| formula | case | method | remark | core-level Al 2p3/2 binding-energy shift (relative to the substrate's own line) [eV] |
|---|---|---|---|---|
| amorphous Al2O3 with a surface OH density of 7.2 nm⁻² | surface Al atom (bonded to 5 O, and to N of the adsorbate; 1.9 Å below the adsorbate-free surface's top heavy atom) beside intact adsorbed BuNH2, coverage 0.90 per nm² | HSE06 ΔSCF on r2SCAN+rVV10 geometries | one small patch, and a learned potential made the glass; the surface is metastable, as it has a lower form | 0.59 |